crystal & space group & system & functional & remark & result & lab value \\
\hline
tetragonal LiNbO$_3$ & P4mm, tetragonal & +1.12% shear strain between [001] and [110] & GW (G0W0@PBE) & - & calculated minimum vertical band gap 4.214 eV & unstrained LiNbO3 (R3c): smallest direct gap 4.0 eV (single crystal, 298 K, direct transition) \\
orthorhombic Ba$_2$SrTi$_3$O$_9$ & Pmm2, orthorhombic & +1% uniaxial strain along [100] & rigid-ion Morse (force field) & doubtful & volume 12.6 Å^3/atom & - \\
FeCoMnNi & Pmmm & on the lattice of FeCoPtNi & LDA & - & electronic density of states near the Fermi level (within about 0.2 eV) 1.782 states/eV per atom; mean Fermi velocity ⟨v$_F$⟩ 2.139 10⁵ m/s; spin polarisation in the vicinity of the Fermi level 23.82 %; maximum local spin moment 1.994 μ_B & - \\
trigonal Co$_2$Ag$_2$AlAs & P3m1, trigonal & +4.5% uniaxial strain along [0001] & rSCAN & doubtful & net magnetization 0.37 Bohr magnetons per atom & - \\
Al$_5$InTe$_3$Se$_3$ & - & two-dimensional structure, +1% biaxial strain in its plane & r2SCAN & doubtful & E$_{vac}$ − E$_{CBM}$ 3.58 eV & - \\
hexagonal ordered In$_{0.5}$Ga$_{0.5}$S & P$\bar{6}$m2, hexagonal & at 0.5 GPa & HSE06 & - & calculated minimum vertical band gap 1.950 eV & - \\
Ga5AlN6 & P3m1 & -3.6% biaxial strain in the (10-10) plane & r2SCAN & - & calculated minimum vertical band gap 2.802 eV & - \\
rhombohedral Mg$_2$PBr & R3m, rhombohedral & - & PBE+D3(BJ) & doubtful & orientationally averaged effective hole mass (harmonic average) 0.392 m₀ & - \\
cubic KSc$_3$VP$_4$ & P$\bar{4}$3m, cubic & +2.4% biaxial strain in the (001) plane, other dimensions held & PBEsol & - & calculated band gap 0.00 eV & - \\
orthorhombic SiO$_2$ & C222$_1$, orthorhombic & +1% uniaxial strain along [001] & LAK & - & strain energy -0.067 meV per atom; uniaxial stress (tension positive) 0.516 GPa & - \\
tetragonal NiCuIn$_4$ & I422, tetragonal & - & MACE-MPA-0 (machine-learned potential) & - & K$_0$ 68 GPa & - \\
cubic RhCo & Fd$\bar{3}$m, cubic & - & MACE-MPA-0 (machine-learned potential) & - & polycrystalline shear modulus in the Voigt-Reuss-Hill approximation 119.8 GPa; Hill-averaged Young's modulus 304.8 GPa; maximum zone-centre phonon frequency ω$_{max}$ of the modelled cell 249.3 1/cm; energy per atom referenced to the R$\bar{3}$m atomic arrangement -0.224 meV per atom; Poisson's ratio (Voigt–Reuss–Hill average) 0.273; longitudinal sound velocity v$_l$ (polycrystalline) 6.090 km/s & - \\